DFT-LDA gives monoclinic ordered GeSe0.75S0.25 (space group Pm) a hole eff. mass (directional harmonic avg.) of 0.528 m₀.
GLLB-SC predicts that a sheet of BN (space group P-6m2) (4 layers) has a hole eff. mass (directional harmonic avg.) of 1.245 m₀.
DFT-LDA gives a free-standing 2D crystal of rhombohedral BiSbSnTe4 (space group R3m) (layer number N = 1) a hole eff. mass (directional harmonic avg.) of 0.150 m₀.
PBE+D3(BJ) predicts that monoclinic PtS2Se2Sn (space group Pm) (remark: doubtful: the gap is so narrow that the bands may be inverted) has a hole eff. mass (directional harmonic avg.) of 0.297 m₀.
LDA (VWN) predicts that SnGeSeTe (space group P21/m) has a hole eff. mass (directional harmonic avg.) of 0.358 m₀.
GGA-PBEsol predicts that monoclinic BiGe2SbSe5 (space group Cm) (remark: doubtful: the gap is so narrow that the bands may be inverted) has a hole eff. mass (directional harmonic avg.) of 0.273 m₀.
GGA-PBE gives a free-standing 2D crystal of monoclinic ordered BiBr1.5I1.5 (space group Cm) (layer number N = 1) (remark: doubtful) a hole eff. mass (directional harmonic avg.) of 2.420 m₀.
r²SCAN gives a free-standing 2D crystal of monoclinic BiSbSeTe2 (space group P2/m) (layer number N = 1) (remark: doubtful) a hole eff. mass (directional harmonic avg.) of 0.266 m₀.